Computed values

r²SCAN predicts that the asymmetric 52.2° grain boundary (5 -11 3)/(-5 -9 7) (Σ31) in bcc W has a ΔV/A of 0.26 Å and a shortest W-W contact of 2.50 Å.
r²SCAN gives the asymmetric 54.0° grain boundary (-2 -11 8)/(-4 -1 2) (Σ63) in bcc Mo a ΔV/A of 0.21 Å and a shortest Mo-Mo contact of 2.42 Å.
r²SCAN gives the asymmetric 50.1° grain boundary (2 -3 0)/(-2 8 -7) (Σ39) in fcc Ir a ΔV/A of 0.38 Å and a shortest Ir-Ir contact of 2.49 Å.
r²SCAN predicts that the asymmetric 52.2° grain boundary (5 -11 3)/(-5 -9 7) (Σ31) in L12 Al3Sc has a ΔV/A of 0.40 Å, a shortest Al-Al contact of 2.51 Å, a minimum Al–Sc separation of 2.66 Å and a shortest Sc-Sc contact of 3.03 Å.